Y3GaN (Pm-3m, #221), neutral point defect V_Y, 40-atom cell; optB88-vdW; D(E) averaged from about 0.4 eV below to about 0.4 eV above E_F 0.385 states/eV per atom
Hf2ZrC2N (Cm); SevenNet-l3i5 (machine-learned potential); average volume per atom 12.5 Å3/atom
InAl3P2As2(010) surface (Cm, #8), 8.0 Å film; N12-SX; calculated E_g 1.97 eV
Chevrel-phase NpMo6Se8 (R-3); DFT-PBEsol; largest atomic spin magnetic moment 3.497 μ_B
O1-NiO2 (P-3m1), Br substituting for O, 8.33% Br; r²SCAN+D3(BJ); calculated width of the largest electronic gap close to E_F 0.633 eV; calculated E_gap (HOMO-LUMO) 0.000 eV
LaPSe (Pnma), (010) surface, 11.6 Å film; r²SCAN+rVV10; surface energy per unit area 1.14 J m⁻²
Pd13Si2 (P-1, #2), point defect Bi_Si, 1 in 4; vdW-DF2 (remark: doubtful: it includes the strain energy of another functional's geometry); substitution energy 1.14 eV
MgCdZn4O6 (Pm), neutral O vacancy (site 5 of 6), 24-atom cell; DFT-HSE06; average outward displacement of the defect's nearest neighbors -0.062 Å; largest host-atom relaxation distance 0.174 Å